Calculated properties

| Compound | Space group | Case | Functional | Long-wavelength index of refraction from dynamical mean-field theory | measured |
|---|---|---|---|---|---|
| NiRuF6 | #148 | - | r2SCAN+DMFT at 600 K with no U on the anions, paramagnetic, at long wavelengths | 1.77 | - |
| Cs2MnCl4 | #139 | - | r2SCAN+DMFT at 600 K with no U on the anions, paramagnetic, at long wavelengths | 1.74 | - |
| Ni2InSbO6 | #146 | - | r2SCAN+DMFT at 600 K with no U on the anions, paramagnetic, at long wavelengths | 2.133 | - |
| spinel CaFe2O4 | - | - | PBEsol+DMFT at 600 K with no U on the anions, paramagnetic, at long wavelengths | 1.90 | - |
| Li3V2(HPO4)2(PO4)2 | #1 | double counting: fixed, bands: r2scan, kelvin: 600, wavelength: 633 | r2SCAN+DMFT at 600 K with no U on the anions and a fixed double counting, paramagnetic, at long wavelengths | 1.957 | - |
| MgNi4O8 | R-3m | - | r2SCAN+DMFT at 600 K with no U on the anions, paramagnetic, at long wavelengths | 3.057 | - |
| GaVO3 | #148 | - | r2SCAN+DMFT at 600 K with no U on the anions, paramagnetic, at long wavelengths | 2.63 | - |
| LiCrTiO4 | #95 | double counting: following, bands: r2scan, kelvin: 600, wavelength: 633 | r2SCAN+DMFT at 600 K with no U on the anions, paramagnetic, at long wavelengths | 2.131 | - |
| SrV2O6 | #62 | - | r2SCAN+DMFT at 600 K with no U on the anions, paramagnetic, at long wavelengths | 2.25 | - |
| MgVO3 | #63 | - | r2SCAN+DMFT at 600 K with no U on the anions, paramagnetic, at long wavelengths | 1.90 | - |
| spinel CdFe2O4 | #227 | - | PBEsol+DMFT at 600 K with no U on the anions, paramagnetic, at long wavelengths | 2.05 | refractive index = 2.39 (at 589 nm) |
| HfV2O6 | Pbcn | double counting: following, bands: r2scan, kelvin: 600, wavelength: 633 | r2SCAN+DMFT at 600 K with a U on the anions, paramagnetic, at long wavelengths | 2.359 | - |